Simulation summary

Calculations on Cr on Ti's site in tetragonal SrTiO3 (space group I4/mcm) (charge 0, spin 1, about C1 symmetry, nucleus: O with 1 Ti at 1.89 Å, 1 Cr at 1.97 Å and 2 Sr at 2.69 to 2.70 Å, 1.97 Å from the atom with the most spin) with DD-PBE0 on HSE06 geometries (remark: some of the distortion may be the host's own) yield an isotropic ¹⁷O hyperfine coupling a of 1.71 MHz, an axial ¹⁷O hyperfine coupling b (A∥ = a + 2b) of 1.57 MHz, a quadrupole coupling eQVzz/h of ¹⁷O of -2.63 MHz and a net spin on the atom (in its Voronoi cell) of 0.027 electrons. With GGA-PBEsol, we obtain for N diffusion along the coincidence interface of Ir(111) with Ta-terminated WC-type TaN(0001) (matched at 16:13 surface cells, rotated by 13.9°, TaN strained by 2.7% and 2.7%) (remark: the same calculation in r2SCAN missed its lab check; an idealized interface) an activation energy including any defect formation (along [-101]) of 1.85 eV, an activation energy including any defect formation (along [1-21]) of 1.85 eV, an activation energy in the easiest direction minus the bulk's of -0.25 eV and an activation energy in the easiest direction minus the bulk's, plus the segregation energy of -3.34 eV. With r2SCAN+rVV10, we obtain for the band of the symmetric C-H stretch of CH3 bonded to Si (3 modes per cell) at the reacting site after the step SiMe3(NMe2) → SiMe3* + NMe2* on bare h-La2O3(0001) (1.2 nm² cell) (remark: not checked against measurements; the product may have lower forms) an infrared intensity (per cell, field normal to the surface) of 3.2 km/mol. Calculations on a surface Mo atom (bonded to O and 10 Mo, and to Cl of the adsorbate; 1.1 Å below the adsorbate-free surface's top heavy atom; one of 4 alike) beside reacted WCl5 (split into Cl4W (on Mo and O) and Cl (on Mo)) on Mo(110), with half a layer of O in threefold hollows (2×1) (coverage 0.89 per nm²) with RPBE ΔSCF on r2SCAN+rVV10 geometries (remark: its lab check passed, but had no case like this; other products may be lower) yield a core-level Mo 3d5/2 binding energy (from the Fermi level, calibrated to one measured line) of 228.04 eV and a core-level Mo 3d5/2 binding-energy shift (relative to the substrate's own line) of 0.15 eV. With r²SCAN, we obtain for an O atom (bonded to 4 In; 3.79 Å from the defect) at an O vacancy (charge 0; the missing O was bonded to 3 In and 1 Ga; nearest metals Ga at 1.7 Å, In at 1.9 Å, In at 2.4 Å, In at 2.9 Å and In at 3.5 Å) in amorphous mixed oxide of indium, gallium and zinc in the atomic proportions 10:1:1 (remark: not checked against measurements; a learned potential made the glass; with the core hole its sign may differ) an initial-state O 1s binding-energy shift (relative to its element's mean in the defect-free film) of 0.28 eV and an initial-state O 1s binding-energy shift (relative to the same atom without the defect) of -0.04 eV. With r2SCAN+rVV10//rev-vdW-DF2, we obtain for atomic Si adlayer on Rh(100) (1.16 nm² cell) a mean formation energy per adsorbate (0.9 per nm², against SiH4(g) and H2(g)) of -2.42 eV, a mean formation energy per adsorbate (2.6 per nm², against SiH4(g) and H2(g)) of -2.41 eV, a mean formation energy per adsorbate (5.2 per nm², against SiH4(g) and H2(g)) of -2.32 eV, a mean formation energy per adsorbate (7.7 per nm², against SiH4(g) and H2(g)) of -2.09 eV, a mean formation energy per adsorbate (13.8 per nm², against SiH4(g) and H2(g)) of -1.42 eV and a mean formation energy per adsorbate (17.2 per nm², against SiH4(g) and H2(g)) of -1.21 eV. With RPBE, we obtain for diffusion of the interstitial F along the (011) twin boundary in C54 TiSi2 (with a the shortest axis and c the longest) (remark: not checked against measurements; some host atoms leave their sites in the lowest form) a segregation energy from the same defect in bulk TiSi2 (negative if bound) of -1.10 eV. With r²SCAN, we obtain for an H interstitial defect near the Al2SiO5–GaN(0001) interface (1.8 Å into the amorphous Al2SiO5 from interface 1, the Ga face, (0001), of GaN against Al2SiO5, bonded to 1 O at charge +1, bonded to 1 Si at charge -1) (remark: one site in one model; one charge is only metastable; the H stays a proton, with its electrons on the stack's own atoms; its depth differs with its charge; the same calculation in HSE06 missed its lab check) a transition level above valence band of GaN (+1/0) of 3.93 eV. With r2SCAN+rVV10, we obtain for the etch step (*Si)(*SiH)Si(OH)2 + HF(g) → (*SiH)SiF(OH)2 + *SiH (HF breaking the Si-Si back bond; once the site has reacted with 1 H2O) on Si(110):H (1 H per top Si) (1.25 nm² cell) a length of the new Si-F bond in the product of 1.60 Å and a length of the new Si-H bond in the product of 1.49 Å. With HSE, we obtain for O substituting for C close to the interface of SiO2 with the polar 4H-SiC surfaces (0.1 Å into the amorphous SiO2 from interface 2, the C face, (000-1), of 4H-SiC against SiO2, at a site bonded to 4 Si) (remark: one site in one model; this method missed its lab check; includes rebonding) a vertical level above valence band of 4H-SiC (charge +1 to 0) of 2.92 eV, a relaxation energy after the vertical transition (charge +1 to 0) of 1.10 eV, a vertical level above valence band of 4H-SiC (charge 0 to +1) of 0.23 eV, a relaxation energy after the vertical transition (charge 0 to +1) of 1.60 eV and a mass-weighted displacement ΔQ between the charge states (+1/0) of 8.5 amu^½ Å. With RPBE//r2SCAN+rVV10, we obtain for the etch step (*O)2SiF2 + HF(g) → (*O)SiF3 + *OH (HF breaking the Si-O back bond; once the site has reacted with 2 HF) on dehydroxylated α-quartz SiO2(0001) with siloxane bridges (1.44 nm² cell) (remark: r2SCAN+rVV10 missed its lab check on barriers) an activation barrier (from the adsorbed state) of 1.15 eV, a transition-state energy (relative to the separated reactants) of 1.14 eV and a reverse barrier of 1.22 eV. With DD-r2SCAN, we obtain for the Sn-Sn pair (SnHf–SnHf) in m-hafnium(IV) oxide (in its lowest form at each charge) (remark: not checked against measurements) a lowest principal value of the elastic dipole (positive if it expands the crystal) (charge -2, Fermi level at the valence band top) of 14.5 eV, a middle principal value of the elastic dipole (positive if it expands the crystal) (charge -2, Fermi level at the valence band top) of 19.8 eV and a highest principal value of the elastic dipole (positive if it expands the crystal) (charge -2, Fermi level at the valence band top) of 33.2 eV. Calculations on the elementary step Si3H8* → SiH3SiH2SiH2* + H* on the Si termination of tetragonal WSi2(112) at 18.5 nm⁻² W precoverage (1.24 nm² cell) with harmonic transition-state theory on rev-vdW-DF2 (remark: this method missed its lab check on clean surfaces' barriers; an adsorbate has partly split; an adsorbed state may be short-lived; the layer is metastable; no saddle, as the path falls straight to the products; may be too fast, as any rise to the separated fragments isn't counted; a reactant or product has no intact minimum; further bonds break past the saddle) yield a log10 of the backward rate constant in s⁻¹ (300 °C, per site at unit coverages) of 11.3. Calculations on a free-standing wire, 1.33 nm across and running along [010], of iridium monosilicide (space group Pnma) (32 atoms per repeat, as Ir16Si16) with PBEsol on rescaled r2SCAN geometries (remark: not checked against measurements) yield an excess energy over the bulk crystal (0 K) of 0.686 eV/atom and an excess energy per nominal surface area (0 K) of 2.60 J/m². With ωB97M-V//ωB97X-D3(BJ), we obtain for gaseous ZrCl3(dmae) (name: trichloro(2-dimethylaminoethoxo)zirconium) a N 2p share of the orbital emptied by vertical ionization of 46 %, a Cl 3p share of the orbital emptied by vertical ionization of 20 %, a H 1s share of the orbital emptied by vertical ionization of 14 %, a C 2p share of the orbital emptied by vertical ionization of 7 %, a O 2p share of the orbital emptied by vertical ionization of 7 % and a root-mean-square radius of the orbital emptied by vertical ionization of 2.3 Å. Calculations on a dangling bond on a Ga atom back-bonded to two Sb and one O, near the interface between Al2O3 and GaSb(001) terminated by Ga (0.2 Å into the GaSb from interface 1, the upper cation-terminated (001) face of GaSb against Al2O3, total charge 0, reaction: Ga• + H2O → Ga-OH + H) with r²SCAN (remark: one path at one site in one model; more than one step, with one saddle converged; the released atom ends up bonded, not free; the reactants have a lower arrangement; the products have a lower arrangement; only H's modes are counted, with one too many at the saddle; not checked against measurements) yield a zero-point correction to the forward barrier (with hydrogen) of -0.159 eV, a zero-point correction to the forward barrier (with deuterium) of -0.113 eV, a zero-point correction to the reverse barrier (with hydrogen) of -0.029 eV, a zero-point correction to the reverse barrier (with deuterium) of -0.021 eV, a zero-point correction to the reaction energy (with hydrogen) of -0.130 eV and a zero-point correction to the reaction energy (with deuterium) of -0.092 eV. With HSE06 on r2SCAN geometries, we obtain for a Zn atom (bonded to 4 O at 1.90 to 2.09 Å) (the higher in coupling of 2 such) in amorphous indium zinc oxide with an atomic In:Zn ratio of 2:1 (defect-free, quenched sample 7) (remark: such values missed their lab check; a learned potential made the glass) a quadrupole coupling C_Q of ⁶⁷Zn of -21.8 MHz. Calculations on the reaction Ga-O + NH3 → Ga-NH2 + H-O of one molecule with one Ga-O bond in vitreous Ga2O3 (at the bond with the lowest transition state found) with rev-vdW-DF2 on r2SCAN+rVV10 geometries (remark: barely checked against measurements; a learned potential made the glass; probably about 0.2 eV too low, to judge by coupled cluster on molecules; the search is unsure in glasses with a metal; the attacked bond doesn't fully break) yield an activation barrier (from the molecule's lowest state beside the bond) of 0.91 eV. Calculations on a Si vacancy with added 3 H near the interface of pseudomorphic Si0.75Ge0.25 on Si(001) (3.4 Å into the Si from interface 1) with HISS (remark: one site in one model; a nearby site is lower; a lower state of another sort isn't counted; not checked against measurements) yield a binding energy (positive if bound) relative to 3 free H atoms (charge 0 before and after) of 9.81 eV and a binding energy (positive if bound) relative to 3 free H atoms (Fermi level at mid-gap of Si0.75Ge0.25) of 9.81 eV. With r²SCAN, we obtain for a freestanding 0.68 nm (112) film of niobium monoarsenide (space group I4_1md) (6 atomic layers, unlike faces with the top one Nb-terminated, with 3.2 F atoms/nm² adsorbed in an ordered layer on the top face, 300 K, current along [11-1]) (remark: not checked against measurements; magnetic here, unlike the bulk, perhaps spuriously; functionals differ widely on its moments; very sensitive to the Fermi level) a ballistic conductance per width (Fermi level shifted by -0.2 eV) of 0.838 G₀/nm, a ballistic conductance per width (Fermi level shifted by -0.1 eV) of 0.305 G₀/nm, a ballistic conductance per width (Fermi level shifted by +0.1 eV) of 1.66 G₀/nm and a ballistic conductance per width (Fermi level shifted by +0.2 eV) of 2.41 G₀/nm. Calculations on the Ga-vacancy pair (GaAl–VAl) in theta-aluminum(III) oxide (charge -2, spin 1/2, on the Al site with 4 O at a mean 1.77 Å and the Al site with 4 O at a mean 1.77 Å, about C1 symmetry, nucleus: Al with 6 O at 1.81 to 2.09 Å, part of the defect, 6.33 Å from the atom with the most spin) with r2SCAN on HSE06 geometries yield a quadrupole coupling eQVzz/h of ²⁷Al of -11.0 MHz and a net spin on the atom (in its Voronoi cell) of 0.000 electrons. With rev-vdW-DF2, we obtain for Pd(111) with subsurface interstitial O (the most weakly bound atom of an adsorbed layer of 5.0 O atoms/nm² (3 per cell), with the others left on the surface, most stable site 2.15 to 4.3 Å deep) a largest displacement of a host atom (in the cell, from all its O atoms together) of 0.54 Å and a strain energy of the host lattice (in the cell, from all its O atoms together) of 1.37 eV. Calculations on Br replacing O (BrO) in hafnium zirconate (space group P-1) (an ordered alloy, on the 2i site with 1 Hf + 2 Zr + 1 O neighbours at a mean 2.20 Å) with r²SCAN yield a Bader charge of the Br atom (defect charge +3) of 0.19 e. Calculations on rutile TiO2 with 3 B for Ti and 1 interstitial B in 12 formula units (lowest arrangement found, stress-free, space group P1, the ideal rutile cell's axes a ≤ b) with GGA-PBEsol (remark: the same calculation in r2SCAN+rVV10 missed its lab check; the rutile cell is partly reconstructed; the rutile cell can't hold a distortion that may lower it; the cell is polar, so this may be a frozen ferroelectric's response; undoped rutile TiO2 comes out much too soft) yield a soft-mode frequency along a of 108 cm-1, a soft-mode frequency along b of 137 cm-1, a soft-mode frequency along c of 280 cm-1, a soft-mode share of the ionic permittivity along a of 0.15, a soft-mode share of the ionic permittivity along b of 0.16 and a soft-mode share of the ionic permittivity along c of 0.06. Calculations on one Ca atom on free-standing monolayer 1T-HfSe2 with one Se vacancy in the upper face with RPBE on r2SCAN+rVV10 geometries (remark: not checked against measurements; may not be converged) yield a barrier to pass through the sheet from where it lands (from above) of 2.99 eV and a barrier to pass through the sheet from where it lands (from below) of 2.79 eV. With ωB97M-V//ωB97X-D3(BJ), we obtain for the gas-phase protolysis Ga(CH3)2Cl + HCl → Ga(CH3)Cl2 + CH4 (remark: this method missed its lab check on activation energies) an activation enthalpy at 298 K (from separated reactants, singlet path) of 40.6 kJ/mol. Calculations on the reaction 1/2 S2(g) → S(surface) on 14.9 S/nm² adsorbed on the initially bare 4H-SiC (11-20) surface (1.07 nm² cell) with rev-vdW-DF2//r2SCAN+rVV10 (remark: r2SCAN+rVV10 missed its lab check on metals; a rebuilt layer, which a real surface needn't reach) yield a mean reaction energy (from zero up to this coverage) of -1.39 eV and a mean reaction energy (from 7.5 per nm² up to this coverage) of -0.53 eV. With r2SCAN+rVV10, we obtain for a surface Cu atom (bonded to 9 Cu, and to Ta of the adsorbate; 0.1 Å above the adsorbate-free surface's top heavy atom) beside the adsorbed product of the step Ta(NMe2)5 → Ta(NMe2)4* + NMe2* on clean Cu(111) (coverage 1.14 per nm²) (remark: the product may have lower forms) a shortest bond length Cu-Cu of 2.49 Å, a longest bond length Cu-Cu of 2.60 Å and a bond length Cu-Ta (to the adsorbate) of 3.39 Å. Calculations on an O atom (of a hydroxyl; neighbours Ga at 1.87 Å (which has 4 O), In at 2.16 Å (5 O); H at 0.996 Å; 1.0 Å from the defect) at interstitial H (charge +1; as a hydroxyl; nearest metals Ga at 2.3 Å, Ga at 2.5 Å, In at 2.7 Å, In at 2.8 Å and Ga at 3.3 Å) in amorphous indium gallium oxide with an atomic In:Ga ratio of 1:1 with r²SCAN (remark: not checked against measurements; a learned potential made the glass; includes a lasting rearrangement of the glass; without the cell's charged background, about 0.2 eV higher per unit of positive charge; with the core hole its sign may differ) yield an initial-state O 1s binding-energy shift (relative to its element's mean in the defect-free film) of 0.78 eV and an initial-state O 1s binding-energy shift (relative to the same atom without the defect) of 0.63 eV. With r²SCAN, we obtain for interstitial Si near the interface of HfO2/SiO2 on Si(001) (2.2 Å into the amorphous SiO2 from interface 2, the first interface of SiO2 with HfO2, bonded to 4 O at charge +2, bonded to 2 O at charge 0) (remark: one site in one model; a metastable level in HSE06; includes a wider rearrangement of the stack; the defect moves or rebonds away from this site; its depth differs with its charge; the same calculation in HSE06 missed its lab check) a transition level above valence band of Si (+1/0) of 0.12 eV. Calculations on an In atom (neighbours O at 1.99, 2.06, 2.18, 2.29 and 2.61 Å; nearest metal In at 3.16 Å; 2.46 Å from the defect) at an O vacancy (charge +2; the missing O was bonded to 3 In; nearest metals In at 2.2 Å, In at 2.5 Å, In at 3.1 Å, Ga at 3.5 Å and In at 3.5 Å) in amorphous mixed oxide of indium, gallium and zinc in the atomic proportions 3:1:1 with r²SCAN (remark: such values missed their lab check, which had only other elements; a learned potential made the glass; the sign means little, as η is near 1) yield a quadrupole coupling C_Q of ¹¹⁵In of -478 MHz and a field-gradient asymmetry η of 0.96. With LAK on r2SCAN geometries, we obtain for an In atom (bonded to 6 O; 2.57 Å from the defect) at interstitial H (charge -1; as a hydroxyl; nearest metals In at 2.5 Å, In at 2.6 Å, In at 2.6 Å, In at 2.8 Å and In at 2.9 Å) in amorphous indium zinc oxide with an atomic In:Zn ratio of 5:1 (remark: such values missed their lab check, which had only other elements; a learned potential made the glass; it may ionize in a larger cell; metals trap two of the electrons, and in HSE06 such forms are almost never as stable as charge +1) a quadrupole coupling C_Q of ¹¹⁵In of 238 MHz.